Computed values

Within PBEsol+D3(BJ), Lu₂S₃ (lutetium sesquisulfide) [Pnma] is found to have a calculated minimum direct energy gap of 0.475 eV.
HfAu₂Ba₂S₅ [C2/m] was studied in r²SCAN (remark: doubtful: the gap is so narrow that the bands may be crossed or inverted), where its calculated minimum direct energy gap equals 0.331 eV.
C₂₀H₂₄N₄O₁₀ [P1̄] was studied in GW (G0W0@r²SCAN), where its calculated minimum direct energy gap equals 4.261 eV.
Cd₅OSe₄ [I4̄m2] was studied in PBEsol, where its calculated minimum direct energy gap equals 0.229 eV.
Within PBEsol, BaCaPH [P63mc] is found to have a calculated minimum direct energy gap of 1.844 eV.
Ga₄TeSe₃ [Cm] was studied in PBEsol0, where its calculated minimum direct energy gap equals 2.089 eV.
Al₃Ga₅P₈ [Amm2] (-3% uniaxial strain along [001]) was studied in PBEsol, where its calculated minimum direct energy gap equals 1.165 eV.
Within GLLB-SC, Sr₂SiGeH₁₂ [R3̄m] is found to have a calculated minimum direct energy gap of 4.131 eV.
Li2CaPbCl6 [R3] (-1.5% uniaxial strain along [0001]) was studied in r²SCAN, where its calculated minimum direct energy gap equals 4.471 eV.
In4Ga3AlSb8 [P-4m2] was studied in HSE06, where its calculated minimum direct energy gap equals 0.535 eV and its median photon energy of the optical transitions equals 3.701 eV.
Within HSE06, Cd3STe2 [Imm2] is found to have a calculated minimum direct energy gap of 1.406 eV.
Within r²SCAN+D3(BJ), GaIn₇Se₄S₄ [P3m1] (+3% biaxial strain in the (0001) plane) is found to have a calculated minimum direct energy gap of 0.543 eV.
Within HSE06, InAuS₂ [P4₂/m] (+1% biaxial strain in the (001) plane, other dimensions held) is found to have a calculated minimum direct energy gap of 4.197 eV and a direction-averaged hole mass m_h (harmonic mean) of 1.450 m₀.
Within HSE12s, a sheet of Sn2SeTe is found to have a calculated minimum direct energy gap of 1.213 eV and a direction-averaged hole mass m_h (harmonic mean) of 0.186 m₀.
Within HSE06, Sr₃V₂O₈ (strontium orthovanadate) [R3̄m] (+2% biaxial strain in the (10-10) plane) is found to have a calculated minimum direct energy gap of 5.517 eV, an E_strain of 5.199 meV atom⁻¹ and an average in-plane normal stress (+ tensile, − compressive) of 2.944 GPa. As measured, unstrained Sr3V2O8 (rhombohedral, R-3m) has an optical gap of 3.85 eV (fundamental absorption boundary, optical absorption).
BiNaKRb [P6₃mc] was studied in HSEsol, where its calculated minimum direct energy gap equals 0.334 eV and its median photon energy of the optical transitions equals 2.628 eV.